Calculated properties

| crystal | space group | case | functional | remark | result |
|---|---|---|---|---|---|
| Re₂Al | I4/mmm | 0.2 at.% excess Al | PBEsol + transition-state theory with r2SCAN vibrations | the same calculation in r2SCAN missed its lab check on diffusion in compounds; a lower path may exist | activation energy for net-transport (non-tracer) diffusion of Re in the basal plane at 300 °C 3.66 eV; lg(D⊥c/(cm²/s)) of Re, net-transport non-tracer diffusivity, T = 100 °C -52.7; lg(D⊥c/(cm²/s)) of Re, net-transport non-tracer diffusivity, T = 300 °C -35.5; lg(D⊥c/(cm²/s)) of Re, net-transport non-tracer diffusivity, T = 400 °C -30.7 |
| S vacancy in freestanding monolayer 1T-HfS₂ | - | - | DFT-HSE06 | depends on the cell's size; not checked against measurements | charge-neutral formation energy, α-S reference 4.03 eV; formation energy of the neutral defect under Hf-rich conditions 1.37 eV; formation energy of the neutral defect under S-rich conditions 4.03 eV |
| Ru(0001) (clean surface) | - | reaction CoCp(CO)2 → Co(C5H5)(CO)* + CO* (CoCp(CO)2 = dicarbonyl(cyclopentadienyl)cobalt) at a full inhibitor layer of (dimethylamino)trimethylsilane (bound by SiMe3(NMe2) → SiC5H14N* + ½ H2; 1.9 per nm²), less one molecule per cell,, 1.57 nm² cell | optB88-vdW//r2SCAN+rVV10 | not checked against measurements; its electronic state is in doubt | reaction energy to the adsorbed products, relative to the separated reactants -3.21 eV |
| polar orthorhombic (Pca21) HfO2 with Ba on 3.12% of the cation sites and compensating vacancies on 1.56% of the O sites | - | stress-free, one quasi-random Hf31BaO63 cell, uniform polarization reversal with the polar and spacer layers swapping roles | DFT-r2SCAN | not checked against measurements; another path to the same state is lower | energy barrier to polarisation reversal, ΔEb 71.7 meV per formula unit |
| HfO₂ (polar orthorhombic Pca2₁) doped with La on 12.5% of the cation sublattice and charge-balanced by vacancies on 3.12% of O sites | - | stress-free, one quasi-random Hf28La4O62 cell, lowest unconstrained path found for polarization reversal in 32 formula units | r2SCAN+rVV10 | not checked against measurements | energy barrier to polarisation reversal, ΔEb 88.8 meV per formula unit |
| gaseous IrOCl | - | name: chlorooxoiridium | ωB97M-V//ωB97X-D3(BJ) | - | singlet–triplet electronic energy gap (ET − ES) 0.30 eV |
| monoclinic HfO₂ | P2₁/c | substitutional iridium impurity at the hafnium site, net spin 1 μB at charge -4 and 0 μB at charge -5, in a metastable form at charge -4 | DD-r2SCAN | it has rearranged away from the named sites; one charge is never the lowest (negative U); an unsure charge correction; the host also self-traps holes; such values missed their lab check | PL band width W(0 K) for hole capture by the -5 state 0.49 eV |
| interstitial H atom in the vicinity of the a-HfO₂/a-In₂O₃ interface | - | 0.5 Å into the amorphous HfO2 from interface 2, bonded to 1 O at charge +1, bonded to 2 In at charge -1 | DFT-HSE06 | one site in one model; this method missed its lab check | isotropic H-1 hyperfine coupling constant of the atom with the largest spin density, charge state 0 982.5 MHz |
| surface decomposition of SiBrI₃* to SiI₃* + Br* on the Si termination of tetragonal-phase WSi₂(112) | - | - | harmonic transition-state theory on r2SCAN+rVV10//rev-vdW-DF2 | the same calculation in rev-vdW-DF2 missed its lab check on barriers; the barrier may be far too high, as the path may not begin at the reactant's lowest pose; the saddle is mainly another motion than the bond's breaking; further bonds break past the saddle | lg(k_rev/s⁻¹) at 300 °C, site-normalised, unit coverages -1.0; log10 of the reaction probability per incident gas molecule at 300 °C 0.0 |
| amorphous In-Ga-Zn oxide (In:Ga:Zn = 2:1:2) | - | Zn atom (with a share of the trapped electrons; neighbours O at 2.01 and 2.02 Å; nearest metal In at 2.87 Å; 1.52 Å from the defect) at an O vacancy (charge 0; the missing O was bonded to 2 In, 1 Ga and 1 Zn; nearest metals Zn at 1.5 Å, In at 1.9 Å, Ga at 2.5 Å, In at 2.6 Å and Zn at 3.1 Å) | r2SCAN ΔSCF | not checked against measurements; a learned potential made the glass | Zn 2p core-level binding energy shift relative to the Zn average in the defect-free film 0.34 eV |
| AlH₂Cl* → AlH₂* + Cl* on Al/Rh-terminated RhAl(110) | - | - | rev-vdW-DF2 | - | Al-Cl separation at the saddle point for the dissociating bond 2.83 angstrom; imaginary frequency of the transition state (magnitude, rigid slab) 69 cm^-1; q_ads(TS), net Bader charge 0.19 e; ΔZPE‡ (forward) 0.01 eV |
| conversion of adsorbed AlCl₃ and adsorbed NiCl₂ into adsorbed AlCl₄ and adsorbed NiCl on Al/Ni-terminated NiAl(110) | - | - | harmonic transition-state theory on rev-vdW-DF2 | this method missed its lab check on barriers; only an estimate, as no saddle converged; further bonds break past the saddle | log10 of the forward rate constant in s⁻¹ at 200 °C, per site at unit coverages 7.0; log10 of the forward rate constant in s⁻¹ at 300 °C, per site at unit coverages 8.1; log10 of the forward rate constant in s⁻¹ at 400 °C, per site at unit coverages 8.9; lg(k_rev/s⁻¹) at 300 °C, site-normalised, unit coverages 13.1 |
| Al₂O₃ on (001)-oriented Si | - | Al atom (bonded to 5 O at 1.79 to 2.04 Å; 1.9 Å into the amorphous Al2O3 from the interface) in a stack | HSE06 ΔSCF | atoms' shifts narrowly missed their lab check; one small model of the interface; the frozen core made Al's shifts 12% off in test molecules | ΔBE(Al 2p) vs. the amorphous Al₂O₃ interior mean 1.06 eV |
| H-terminated Si(001)-(2×1) | - | reaction Si2H6(g) + H* → Si2H5* + H2(g) (exchange with a surface group; the molecule's Si atom gives one of its own H atoms to the leaving group, and takes the surface's) at a surface Ge atom next to Ge, 2.36 nm² cell | r2SCAN+rVV10 | - | ΔZPE‡ (transition state minus adsorbed state) -0.12 eV; change in the transition-state energy on including ZPE, versus separated reactants -0.08 eV; ZPE(adsorbed state before reaction) − ZPE(separated reactants) 0.04 eV; ΔZPE of reaction (separated reactants → separated products) -0.10 eV |
| (0001) surface of β-Si₃N₄ bearing 6.0 chlorine atoms and 6.0 NH groups per square nanometer | - | reaction aniline → NHPh* + H* (by N-H scission, opening one of the surface's Si-N bonds), 1.50 nm² cell | ωB97M-V//r2SCAN+rVV10 | r2SCAN+rVV10 missed its lab check on barriers; a higher saddle may lie on the way | activation barrier from the adsorbed state 2.81 eV; transition-state energy relative to the separated reactants 2.35 eV |
| F-for-O substitution at the (010)-plane 180° ferroelectric domain wall in o-phase (Pca2_1) HfO₂ | - | with the tetragonal pattern kept and the polar layers in register, charge +1, defect at (0.25, 0.25, 0.25) of the non-polar parent's cell, 4-fold O site, one defect per 53 Å² of wall | HSE06 on r2SCAN+rVV10 geometries | not checked against measurements; uncorrected for its images' field, which can attract the wall | Eb to the domain wall (positive if attractive) 0.534 eV; unsigned energy difference of the defect between the two domains 0.001 eV |
| CH₃CNCH₃/Cu(111) adsorption system | - | - | rev-vdW-DF2 | this method missed its lab check | formation energy relative to CH₄(g), NH₃(g) and H₂(g) 3.27 eV |
| ZnO | - | substitutional nitrogen impurity at the oxygen site adjacent to a substitutional fluorine impurity at the oxygen site, charge +1, spin 1/2, about Cs symmetry, nucleus: F with 4 Zn at 2.15 to 2.24 Å, part of the defect, 3.21 Å from the atom with the most spin | DFT-HSE06 | in a test radical the isotropic part was over 25% off the all-electron value | Fermi contact hyperfine constant for ¹⁹F -12.7 MHz; anisotropic ¹⁹F hyperfine constant b (A∥ = a + 2b) 0.43 MHz |
| CHC* → C2* + H* on N/Ti-terminated TiN(100) | - | - | RPBE//rev-vdW-DF2 | not checked against measurements | reaction energy with each species adsorbed separately 1.72 eV |
| BF₃ adsorbed on amorphous SiO₂ functionalized with Si-CH₃ groups at 4.1 per nm² | - | coverage 0.69 per nm², intact | r2SCAN+rVV10 | one small patch, and a learned potential made the glass; at best metastable, as a reacted form is lower in r2SCAN+rVV10 | adsorbate net charge from Bader analysis -0.05 e; E_vac(after adsorption) − E_vac(before adsorption) 0.11 eV |
| cubic perovskite SrTiO₃ | - | nickel interstitial defect, in the growth that favours it most, with chemical potentials relative to the elements of 0 eV for Ni | r2SCAN with HSE06 band edges | a lower state may be missing; not checked against measurements | defect formation energy at the valence band maximum (q = +4) -3.65 eV; defect formation energy at the valence band maximum (q = +3) -3.01 eV; defect formation energy at the valence band maximum (q = +2) -2.12 eV; energy of defect formation with the Fermi level at the gap centre 1.22 eV |
| ZrO₂ (polar orthorhombic, Pca2_1) co-doped with Gd on 12.5% and Si on 6.25% of cation sites, with charge-compensating vacancies on 3.12% of the O sublattice | - | stress-free, one quasi-random Zr26Gd4Si2O62 cell, single domain, axis 1 the long one and 3 along the polarization as counted from fluorite | DFT (LDA) | not checked against measurements; the polar phase is strongly distorted | elastic stiffness coefficient c44 (Voigt notation) 58 GPa; elastic stiffness coefficient c55 (Voigt notation) 58 GPa; elastic stiffness coefficient c66 (Voigt notation) 79 GPa |
| LaF₃ (bulk) | P-3c1 | etch reaction LaF3(s) + 2 PMe3(g) → LaF3(PMe3)2(g) | HSE06-D3(BJ)//r2SCAN+rVV10 | only r2SCAN+rVV10 has a lab check's verdict | overall ΔE per removed atom 2.75 eV |
| an O vacancy in amorphous In-Ga-Zn oxide (In:Ga:Zn = 2:1:1) | - | mean over 3 sites with 2 In + 1 Ga around the O site, Fermi level at the conduction band minimum, against ½O2 | DFT-HSE06 | a learned potential made the glass; not checked against measurements; some of its traps are shallow in r2SCAN, and may ionise in a larger cell | formation energy in charge state 0 3.48 eV |